When BiSbSeTe2 in P2/m (+1.5% uniaxial strain along [010]) is calculated with HSE06+D3(BJ), the calculated band gap is 0.2 eV.
We ran PBEsol on BaIn₂Ga₂ in I4/mmm, #139 (at p = 4 GPa) and found that its calculated band gap is 0.0 eV.
When GeSb₂Se₄ in R3̄m, #166 (-2.25% [0001] uniaxial strain, lateral dimensions fixed) is calculated with rev-vdW-DF2, the calculated band gap is 0.0 eV.
We ran WC on LaPt₂PdSi₂ in P3̄m1, #164 and found that its calculated band gap is 0.0 eV.
We ran r²SCAN+SOC on B₄N₂PAs in R3m, #160 (remark: doubtful: the gap is so narrow that the bands may be crossed or inverted) and found that its calculated band gap is 0.1 eV.
We ran PBE0-1/3 on CsHf2N3 in P-3m1 and found that its calculated band gap is 3.3 eV.
We ran LDA on CsKAgSb in P2₁/m, #11 and found that its calculated band gap is 0.9 eV.
When NaBaAgSnS₄ in I4̄, #82 (at p = 3 GPa) is calculated with DD-PBE0+SOC, the calculated band gap is 2.5 eV.
We ran HSE06 on Zr₃Co in Cmcm, #63 (+2.25% shear deformation between [010] and [001]) and found that its calculated band gap is 0.0 eV.
Experiment gives unstrained BAs (zincblende, F-43m) a band gap of 1.82 eV. We ran LDA on w-BAs (-3% strain applied along the [0001] axis) and found that its calculated band gap is 0.9 eV.
When Hg₃ZnSe₃Te in Pm, #6 is calculated with HSE06, the calculated band gap is 0.3 eV.
When AgAlSiS₄ in I4̄, #82 (-0.5% biaxial strain parallel to (001)) is calculated with PBEsol, the calculated band gap is 2.8 eV.
We ran HSE06 on Mg₄S₂SeTe in Cm, #8 and found that its calculated band gap is 2.9 eV.
We ran optB88-vdW on GeSi₅C₅Sn in P3m1, #156 and found that its calculated band gap is 0.0 eV.
When Au₂RuBr₆ in R3̄, #148 (using the Ag₂RuBr₆ cell parameters) is calculated with HSE06, the calculated band gap is 0.0 eV.
We ran HSE06 on Au₆Sb₃Te₂Se in Cm, #8 and found that its calculated band gap is 0.0 eV.
We ran HSE06+D3 on Cl in P2₁/c, #14 (at p = 3 GPa) and found that its calculated band gap is 4.1 eV.
When In₂Ga₂Al₃As₇ in R3m, #160 (using the In₂Ga₂Al₃P₇ cell parameters) is calculated with r²SCAN+rVV10, the calculated band gap is 1.0 eV.
We ran HSE06 on TiCoPtGa in I4̄m2, #119 (at p = 4 GPa) and found that its calculated band gap is 0.0 eV.
In the lab, Mg0.5Zn0.5O (alloy) shows a band gap of 4.5 eV (film). When MgZnO₂ in P3m1, #156 ((2+2) SL) is calculated with r²SCANh, the calculated band gap is 3.0 eV.
When CdSbO₂F in P2₁/m, #11 is calculated with RS-DDH, the calculated band gap is 3.9 eV.
We ran AM05 on CdGaPSe in R3m, #160 and found that its calculated band gap is 0.7 eV.
When Rb₄HFBr₂ in P2/m, #10 is calculated with DD-RSH-CAM, the calculated band gap is 6.9 eV.
When NaMgAu₂In₂ in P3̄m1, #164 is calculated with HSE06, the calculated band gap is 0.0 eV.
We ran BLYP+D3(BJ) on BaO₄Br₂ in Ccce, #68 and found that its calculated band gap is 1.5 eV.
We ran PBE0 on BaSrZnP2 in Cmc21 and found that its calculated band gap is 2.0 eV.
When Ba₂Sr₂P₂O in I4/mmm, #139 (+2% biaxial strain parallel to (001)) is calculated with LDA, the calculated band gap is 0.6 eV.
We ran HSE06 on CaPbHf₂O₆ in Imm2, #44 (+1% biaxial strain parallel to (100)) and found that its calculated band gap is 4.4 eV.
We ran GW (G₀W₀@r²SCAN) on MgZn₂PBr₃ in Pm, #6 (using the CdZn₂PBr₃ cell parameters) and found that its calculated band gap is 3.5 eV.
When W2Rh in Fd-3m is calculated with r2SCAN, the calculated band gap is 0.0 eV.
We ran revPBE0 on SrCaBi₂O₆ in R3, #146 (-2.25% biaxial strain parallel to (101̄0)) and found that its calculated band gap is 4.2 eV.
We ran LDA on In₄Se₃S in R3m, #160 and found that its calculated band gap is 0.3 eV.